DFT results

When FeNV₃ (Cmcm, orthorhombic) is calculated with PBEsol, the θ_D from the mean sound velocity is 554.4 K.